Calculated properties

| compound | space group | case | theory | remark | substitution energy [eV] |
|---|---|---|---|---|---|
| MgYAu4Zn2 | R-3m | Sc substituting for Y, 1 in 4 | r²SCAN+D3(BJ)-ATM | - | 0.47 |
| Sr2Pt3Sn | R-3m, no. 166 | La substitutional on Sr, 1-in-8 replacement | LDA | doubtful: it includes the strain energy of another functional's geometry | -0.43 |
| La6As2SbBi3 | P-1, no. 2 | P substitutional on Bi (site 2 of 2), 1-in-9 replacement | r²SCAN+SOC | doubtful: it includes the strain energy of another functional's geometry | -0.69 |
| InAlAsSb | R3m, no. 160 | Sn substitutional on Sb (next to 1 Al and 3 In), 1-in-8 replacement | PET-OMat-S (machine-learned potential) | - | 0.59 |
| BiAsSe | Pnma | Sn substituting for As, 1 in 8 | PBEsol | - | 0.18 |
| La3Y2Se6 | C2/m, no. 12 | S substitutional on Se (next to 3 Y), 1-in-18 replacement | r²SCAN+D3(BJ) | - | -0.43 |
| SrPtAu11 | P-1, no. 2 | Ni substitutional on Au (next to 11 Au, 1 Pt and 1 Sr), 1-in-22 replacement | HSE06 | - | 0.89 |
| Bi3TeS2 | P-3m1 | P substituting for S (6-fold site), 1 in 12 | rVV10 | - | 1.37 |